According to r2SCAN+rVV10, triclinic GdSc30NbTe16S32 in P1 has a rigidity modulus of 34 GPa and a Young's modulus (Y) of 84 GPa.
At the r2SCAN+rVV10 level, tetragonal Pr2SeS2 in I-42d shows a rigidity modulus of 39 GPa and a Young's modulus (Y) of 100 GPa.
According to r2SCAN+rVV10, trigonal KLiTa2W16Se6S30 in P-3m1 has a rigidity modulus of 29 GPa and a Young's modulus (Y) of 70 GPa.
According to r²SCAN, Cu2NiIn in Cmcm has a rigidity modulus of 44 GPa and a Young's modulus (Y) of 119 GPa.
According to r²SCAN, Li2CoN in P-3m1 has a rigidity modulus of 45 GPa and a Young's modulus (Y) of 112 GPa.
At the r2SCAN+U level, triclinic Mn8Sb16O33 in P1 shows a rigidity modulus of 22 GPa and a Young's modulus (Y) of 58 GPa.
At the r²SCAN level, monoclinic LaBiO4 in P2/c shows a rigidity modulus of 51 GPa and a Young's modulus (Y) of 133 GPa.
At the r²SCAN level, triclinic Co13Ir2 in P-1 shows a rigidity modulus of 107 GPa and a Young's modulus (Y) of 274 GPa.
At the r²SCAN level, ZrTa2C3 in P-3m1 shows a rigidity modulus of 216 GPa and a Young's modulus (Y) of 523 GPa.
According to r²SCAN, SmRhIn in P-62m has a rigidity modulus of 31 GPa and a Young's modulus (Y) of 85 GPa.
According to r²SCAN, triclinic Cs8BaTi2O9 in P-1 has a rigidity modulus of 8 GPa and a Young's modulus (Y) of 22 GPa.
At the r²SCAN level, Mg4CdO5 in I4/m shows a rigidity modulus of 105 GPa and a Young's modulus (Y) of 258 GPa.
At the r²SCAN level, tetragonal Pd5AuSn2 in P4/mmm shows a rigidity modulus of 32 GPa and a Young's modulus (Y) of 91 GPa.
According to r²SCAN, tetragonal Fe4CoSb4 in I4/m has a rigidity modulus of 13 GPa and a Young's modulus (Y) of 36 GPa.
According to r²SCAN, orthorhombic Be2Zn3Al5As5Te5 in P2221 has a rigidity modulus of 37 GPa and a Young's modulus (Y) of 93 GPa.
At the r2SCAN+rVV10 level, monoclinic Cs3K3Ba4Ta2O12 in Cm shows a rigidity modulus of 20 GPa and a Young's modulus (Y) of 54 GPa.
At the r²SCAN level, cubic YAlO3 (yttrium orthoaluminate) in Ia-3 shows a rigidity modulus of 89 GPa and a Young's modulus (Y) of 228 GPa.
At the r²SCAN level, tetragonal HfSiSe (hafnium silicon selenide) in P4/nmm shows a rigidity modulus of 44 GPa and a Young's modulus (Y) of 103 GPa.
According to r²SCAN, YPt4Au4 in I4/mmm has a rigidity modulus of 45 GPa and a Young's modulus (Y) of 123 GPa.
At the r2SCAN+rVV10 level, triclinic Cs12Ag5CuGeTa5Te5S19 in P1 shows a rigidity modulus of 6 GPa and a Young's modulus (Y) of 16 GPa.
At the r²SCAN level, tetragonal CuMgZnAlS4 in I-4 shows a rigidity modulus of 31 GPa and a Young's modulus (Y) of 82 GPa.
At the r²SCAN level, BaSi4O9 in Pbcm shows a rigidity modulus of 35 GPa and a Young's modulus (Y) of 83 GPa.
At the r²SCAN level, B2 HfCo in Pm-3m shows a rigidity modulus of 86 GPa and a Young's modulus (Y) of 216 GPa.
According to r²SCAN, triclinic Lu6Pt14Cu7Be in P-1 has a rigidity modulus of 66 GPa and a Young's modulus (Y) of 176 GPa.
According to r2SCAN+rVV10, tetragonal HgBeTe2 in P42/m has a rigidity modulus of 7 GPa and a Young's modulus (Y) of 17 GPa.
According to r²SCAN, orthorhombic Mg7V8O15 in Immm has a rigidity modulus of 116 GPa and a Young's modulus (Y) of 286 GPa.
At the r²SCAN level, trigonal Au2Al3Pb in P-3m1 shows a rigidity modulus of 25 GPa and a Young's modulus (Y) of 66 GPa.
According to r²SCAN, trigonal ThAl2Si2 in P-3m1 has a rigidity modulus of 38 GPa and a Young's modulus (Y) of 100 GPa.
At the r²SCAN level, orthorhombic Ca3Hf2O7 in Cmc21 shows a rigidity modulus of 79 GPa and a Young's modulus (Y) of 201 GPa.
According to r²SCAN, monoclinic Pd6Sn5 in C2/c has a rigidity modulus of 37 GPa and a Young's modulus (Y) of 101 GPa.
According to r2SCAN+rVV10, rhombohedral Ba4Au2Br in R-3m has a rigidity modulus of 6 GPa and a Young's modulus (Y) of 16 GPa.
At the r²SCAN level, monoclinic GeNb5WSeS6 in Pm shows a rigidity modulus of 48 GPa and a Young's modulus (Y) of 122 GPa.